Formula & Case & Theory & Remark & Energy relative to N on the surface [eV] \\
\hline
interstitial nitrogen in the subsurface region of stepped Ir(211) & the most weakly bound atom of an adsorbed layer of 5.5 N atoms/nm² (4 per cell), with the others left on the surface, most stable site up to 2.15 Å deep & BEEF-vdW on rescaled rev-vdW-DF2 geometries & the same calculation in rev-vdW-DF2 missed its lab check on pure metals; reference state: metastable, as a structure with two adatoms bonded lies lower & 1.73 \\